Compound	System	Theory	Remark	Result
clean Mo(110)	reaction C4H10O3P* → C4H9* + HO3P* at a full inhibitor layer of butylphosphonic acid (bound by BuPO3H2 → PC4H10O3* + ½ H2; 5.9 per nm²), lateral cell area: 1.54 nm²	rev-vdW-DF2//r2SCAN+rVV10	r2SCAN+rVV10 missed its lab check on layers' densities and losses; a structure isn't fully relaxed; other bonds change too; the products may lie far above their lowest places	heat of reaction at the DFT energy level (ΔE), to adsorbed products 4.97 eV
decomposition of surface-bound BNB to surface-bound BN and boron adatom on Ru(0001)	-	RPBE//rev-vdW-DF2	not checked against measurements	ΔE_r (each adsorbed species calculated separately) 0.67 eV
decomposition of surface-bound CCHCHCHCO to surface-bound CCHCHCHC and oxygen adatom on Ni(111)	-	RPBE//rev-vdW-DF2	not checked against measurements	ΔE_r (each adsorbed species calculated separately) -0.84 eV
Ti(NH2)I4* → Ti(HI)(NH)I3* on N/Ti-terminated TiN(100)	-	RPBE//rev-vdW-DF2	this method puts whole depositions too far uphill	ΔE_r (each adsorbed species calculated separately) 0.91 eV
cleavage of SiClCH3* into CH3* and SiCl* on MnP-type RhSi(011) terminated by Si (axis convention b < a < c)	-	rev-vdW-DF2	not checked against measurements	ΔE_r (each adsorbed species calculated separately) 0.12 eV
HfO2 in the amorphous state	reaction Hf-O + H2 → Hf-H + H-O of one molecule with one Hf-O bond, typical-bond average, N = 3	PBE0-D3(BJ) on r2SCAN+rVV10 geometries	the same calculation in r2SCAN+rVV10 missed its lab check on reaction energies; a learned potential made the glass; the search is unsure in glasses with a metal; at some sites the attacked bond doesn't fully break	reaction energy relative to the gas-phase molecule and the pristine glass (negative = exothermic) 1.69 eV
the reaction tmm* → CH2CCH2* + CH2* on Cu(111)	tmm: trimethylenemethane	r2SCAN+rVV10//rev-vdW-DF2	not checked against measurements	ΔE_r (each adsorbed species calculated separately) 1.76 eV
the reaction Al(CH2CHCH2)(C2H5)* → Al(C2H5)* + CH2CHCH2* on Al/Ni-terminated NiAl(110)	-	r2SCAN+rVV10//rev-vdW-DF2	this method puts whole depositions too far uphill	ΔE_r (each adsorbed species calculated separately) -0.06 eV
H-terminated Si0.5Ge0.5(100)-(2×1) with one H per dimer atom	etch step (*Ge)(*Si)SiH2 + H(g) → (*Ge)SiH3 + *Si• (H• breaking the Si-Si back bond; once the site has reacted with 1 H2), at a site with one Si that starts bonded to H at 1.49, H at 1.49, Si at 2.35 and Ge at 2.39 Å, whose 2.35 Å bond breaks, 1.22 nm² cell	HSE06-D3(BJ)//r2SCAN+rVV10	not checked against measurements; one random arrangement of the alloy	ΔE_rxn from isolated reactants to product -1.04 eV
a-SiO2 slab with 4.1 surface OH per nm²	reaction O-H* + MoO2Cl2 → O-MoO2Cl* + HCl at a full inhibitor layer of butylphosphonic acid (bound by BuPO3H2 + OH* → PC4H10O3* + H2O; 3.4 per nm²), lateral cell area: 1.45 nm²	r2SCAN+rVV10	not checked against measurements; one patch of a glass that a learned potential made; the slab has a lower form	reaction energy before product desorption, relative to the separated reactants 0.80 eV
the reaction Ir(MeCp)(chd)* + O* → Ir(chd)* + cyclo[C(CH3)(O)CHCHCHCH]* on Ir(211)	chd: 1,3-cyclohexadiene	rev-vdW-DF2	this method puts whole depositions too far uphill	ΔE_r (each adsorbed species calculated separately) -0.49 eV
a-Si2N2O surface with 1.7 NH2 nm⁻², 3.4 OH nm⁻² and 3.4 NH nm⁻²	reaction MoF6 → MoF5* + F* (opening one of the surface's Si-N bonds), lateral cell area: 1.18 nm²	optB88-vdW//r2SCAN+rVV10	not checked against measurements; its edge-sharing tetrahedra may be unusually reactive; one patch of a glass that a learned potential made; the slab has a lower form	reaction energy before product desorption, relative to the separated reactants -1.58 eV